| Formula | Space group | Case | Method | Remark | Result |
|---|---|---|---|---|---|
| monoclinic HfO$_{2}$ | P2$_{1}$/c | substitutional Tc on the Hf site, net spin 3 μB at charge 0 and 2 μB at charge -1 | HISS | such values missed their lab check | vertical luminescence energy for conduction-band electron capture, initial defect charge 0 1.29 eV; vertical photoionization energy for electron emission from charge state -1 3.17 eV |
| beta-Si3N4 | P63/m | Ir on Si's site, net spin 2 μB at charge -1 and 1 μB at charge -2 | DFT (r2SCAN) | the spin is unsure; such energies were too low in their lab check | vertical luminescence energy for conduction-band electron capture, initial defect charge -1 0.84 eV; vertical photoionization energy for electron emission from charge state -2 2.44 eV; vertical emission energy for radiative capture of a hole by the defect in charge state -2 2.55 eV; vertical optical ionization energy, hole to the valence band, initial charge state -1 4.15 eV |
| diamond cubic Si | Fd-3m | Sn substitutional paired with H at an interstitial site, net spin 1 μB at charge 0 and 0 μB at charge -1 | HISS | one charge is never the lowest (negative U); such values missed their lab check | vertical luminescence energy for conduction-band electron capture, initial defect charge 0 0.50 eV; vertical photoionization energy for electron emission from charge state -1 0.76 eV; vertical emission energy for radiative capture of a hole by the defect in charge state -1 0.66 eV; vertical optical ionization energy, hole to the valence band, initial charge state 0 0.92 eV |
| wurtzite GaN | P63mc | Au on Ga's site, net spin 3 μB at charge +1 and 2 μB at charge 0 | HISS | such values missed their lab check | vertical luminescence energy for conduction-band electron capture, initial defect charge +1 2.50 eV; vertical photoionization energy for electron emission from charge state 0 3.44 eV; vertical emission energy for radiative capture of a hole by the defect in charge state 0 0.62 eV; vertical optical ionization energy, hole to the valence band, initial charge state +1 1.56 eV |
| 4H-SiC | P6$_{3}$mc | substitutional Cl on the C site paired with a C vacancy defect, on the hexagonal site of C and the hexagonal site of C, net spin 0 μB at charge +1 and 1 μB at charge 0 | DFT (r2SCAN) | such energies were too low in their lab check | vertical luminescence energy for conduction-band electron capture, initial defect charge +1 0.09 eV; vertical photoionization energy for electron emission from charge state 0 1.24 eV; vertical emission energy for radiative capture of a hole by the defect in charge state 0 1.36 eV; vertical optical ionization energy, hole to the valence band, initial charge state +1 2.52 eV |